Computed values

| Formula | System | Functional | Remark | Lower limit of log10 of the uptake rate on oxidized Cu over that on SiO2 at 150 °C | Upper end of the estimated range of log10 of the oxidized Cu to SiO2 uptake rate ratio at 150 °C |
|---|---|---|---|---|---|
| Cu2O(100) with 5.6 bridging OH per nm² (a model of copper's native oxide) versus amorphous SiO2 with 4.1 OH per nm² | initial uptake of bis(acetylacetonato)dicarbonylruthenium with no inhibitor, precursor at 10 Pa | transition-state theory on optB88-vdW//r²SCAN+rVV10 (no better than guessing on published processes) | r2SCAN+rVV10 missed its lab check on sticking probabilities; first steps on ideal surfaces, not a film's selectivity; one patch of a glass that a learned potential made; the limits are for a further step that takes 1 s or no time; the slab has a lower form; this approach missed its lab check on selectivity; uptake on SiO2 is rough; uptake on oxidised Cu is rough | -8.8 | -1.2 |